Computed values

cubic CaZn$_4$Se$_5$ [P2$_1$3] by r2SCAN+rVV10 => total magnetic moment per atom 0.00 Bohr magnetons per atom
tetragonal BaGa$_8$ [I4/mmm] by r2SCAN meta-GGA => volume 21.7 Å^3/atom
Tl2Sc2Hf2N3 [P-3m1], no spin by r2SCAN meta-GGA => formation energy from the elements -1.31 eV/atom
tetragonal HfSi [I4/mmm] by r2SCAN meta-GGA => D$_{calc}$ 8.72 g/cm^3, cohesive energy E$_c$ 5.78 eV/atom, D(E$_F$) 0.40 per eV per atom; vs observed: HfSi (FeB type, Pnma): density = 10.27 g/cm³